First-principles data

Within r²SCAN, tetragonal LaN₂ [No. 139] is found to have a lattice constant a of 3.731 Å and a lattice constant c of 6.234 Å.
A S dopant on a Te site (STe) in cubic PdTe₂ [No. 205] (substituted fraction x = 1/16) was studied in r²SCAN, where its lattice constant a equals 6.618 Å, its mean distance from the doped site to its 4 nearest neighbours equals 2.653 Å and its change in volume per atom equals -1.583 %.
A Ga dopant on a Ge site (GaGe) in rhombohedral GeSi₁₂C [No. 160] (substituted fraction x = 1/4) was studied in r²SCAN, where its lattice constant a equals 3.759 Å, its lattice constant c equals 65.01 Å, its mean distance from the doped site to its 4 nearest neighbours equals 2.352 Å and its change in volume per atom equals -0.033 %.
A Cl dopant on an O site (ClO) in cubic UO₂ [No. 225] (substituted fraction x = 1/16) was studied in GGA-PBEsol, where its lattice constant a equals 5.439 Å, its mean distance from the doped site to its 4 nearest neighbours equals 2.504 Å and its change in volume per atom equals 4.736 %.
A Te dopant on a Ge site (TeGe) in tetragonal GeO₂ (substituted fraction x = 1/8) was studied in r²SCAN, where its lattice constant a equals 4.505 Å, its lattice constant c equals 2.943 Å, its mean distance from the doped site to its 6 nearest neighbours equals 2.095 Å and its change in volume per atom equals 6.963 %.
Within r²SCAN, monoclinic PtCo₂Cu₃ [No. 6] is found to have a lattice constant a of 2.626 Å, a lattice constant b of 4.294 Å, a lattice constant c of 6.620 Å, a density of 11.43 g/cm³, a mean distance to the nearest neighbour of 2.478 Å and a mean distance from Co to its 12 nearest neighbours of 2.571 Å.
Within GGA-PBEsol, a film with its surfaces parallel to the (100) planes of YCu₂Si₂ (film thickness ~8 Å) is found to have a lattice constant a of 3.928 Å, a lattice constant b of 9.886 Å, a mean distance to the nearest neighbour of 2.449 Å and a height between the outermost atoms of 6.180 Å.
Within r²SCAN, orthorhombic Hf₂WTiO₈ [No. 44] is found to have a lattice constant a of 6.674 Å, a lattice constant b of 6.751 Å, a lattice constant c of 6.260 Å, a density of 8.439 g/cm³, a mean distance to the nearest neighbour of 2.010 Å and a shortest distance between two atoms of 1.989 Å.
Within r²SCAN, a Pd dopant on a Pt site (PdPt) (9-fold site) in hexagonal HfPtAl [No. 190] (substituted fraction x = 1/12) is found to have a lattice constant a of 7.101 Å, a lattice constant c of 7.153 Å, a mean distance from the doped site to its 9 nearest neighbours of 2.670 Å and a change in volume per atom of -0.089 %.
A Sc dopant on a Mn site (ScMn) in cubic MnAl [No. 221] (substituted fraction x = 1/16) was studied in GGA-PBEsol, where its lattice constant a equals 2.942 Å, its mean distance from the doped site to its 8 nearest neighbours equals 2.704 Å and its change in volume per atom equals 2.946 %.
Within r²SCAN, a P dopant on a S site (PS) (next to 1 Bi and 2 Sc) in monoclinic ScBi₂S₄Cl [No. 12] (substituted fraction x = 1/12) is found to have a lattice constant a of 12.46 Å, a lattice constant b of 3.858 Å, a lattice constant c of 8.979 Å, a mean distance from the doped site to its 3 nearest neighbours of 2.745 Å and a change in volume per atom of -0.058 %.
tetragonal WPd₂Ag [No. 123] was studied in r²SCAN, where its lattice constant a equals 2.795 Å and its lattice constant c equals 7.951 Å.
Within r²SCAN, cubic Lu₂Sn₂O₇ [No. 227] is found to have a lattice constant a of 10.30 Å. In experiments on Lu2Sn2O7 (Fd-3m), a = 10.294 Å (pyrochlore).
A Sb dopant on a S site (SbS) in tetragonal Al₂SSe₂ [No. 109] (substituted fraction x = 1/6) was studied in r²SCAN, where its lattice constant a equals 7.035 Å, its lattice constant c equals 11.15 Å, its mean distance from the doped site to its 2 nearest neighbours equals 2.626 Å and its change in volume per atom equals 0.784 %.
Within r²SCAN, a Si dopant on a Ga site (SiGa) in trigonal Co₂Ga₂Sn [No. 164] (doped with 25% silicon) is found to have a lattice constant a of 4.175 Å, a lattice constant c of 4.801 Å, a mean distance from the doped site to its 11 nearest neighbours of 2.688 Å and a change in volume per atom of -1.884 %.
Within r²SCAN, Ti2Mo2C3 [R-3m] is found to have a lattice constant a of 3.018 Å and a lattice constant c of 29.44 Å.
triclinic In₃Zn₂Ga₁₀P₁₅ [No. 1] (pair in the far arrangement) was studied in r²SCAN, where its lattice constant a equals 8.725 Å, its lattice constant b equals 8.785 Å, its lattice constant c equals 10.33 Å and its shortest distance between the two Zn atoms equals 5.523 Å.
Within r²SCAN, trigonal Ba₃Mn₂WO₉ [No. 164] is found to have a lattice constant a of 5.688 Å and a lattice constant c of 7.000 Å.
Within r²SCAN, a Cs dopant on a Ba site (CsBa) in rhombohedral Ba₃Cr₂S₆ [No. 167] (substituted fraction x = 1/12) (remark: not the ground state) is found to have a lattice constant a of 11.95 Å, a lattice constant c of 12.84 Å, a mean distance from the doped site to its 8 nearest neighbours of 3.355 Å and a change in volume per atom of 0.754 %.
Within r²SCAN, an O dopant on a N site (ON) (next to 3 Hf and 3 Nb) in rhombohedral Hf₂NbCr₂N₅ [No. 160] (substituted fraction x = 1/20) is found to have a lattice constant a of 3.096 Å, a lattice constant c of 37.92 Å, a mean distance from the doped site to its 6 nearest neighbours of 2.341 Å and a change in volume per atom of 0.456 %.
Zr4ZnN3 [P63/mmc] was studied in r²SCAN, where its lattice constant a equals 3.260 Å and its lattice constant c equals 24.55 Å.
Within r²SCAN, a Fe dopant on an Ir site (FeIr) (4-fold site) in tetragonal Hf₃Ir₅B₂ [No. 127] (substituted fraction x = 1/20) is found to have a lattice constant a of 9.231 Å, a lattice constant c of 3.347 Å, a mean distance from the doped site to its 4 nearest neighbours of 2.199 Å and a change in volume per atom of -0.909 %.
tetragonal Ru₄Pt₃ [No. 139] was studied in r²SCAN, where its lattice constant a equals 2.708 Å, its lattice constant c equals 27.23 Å, its density equals 16.45 g/cm³, its mean distance to the nearest neighbour equals 2.640 Å and its shortest distance between two atoms equals 2.588 Å.
A Cl dopant on a S site (ClS) in cubic Mg₃CdS₄ [No. 215] (substituted fraction x = 1/16) was studied in r²SCAN, where its lattice constant a equals 5.749 Å, its mean distance from the doped site to its 4 nearest neighbours equals 2.659 Å and its change in volume per atom equals 1.838 %.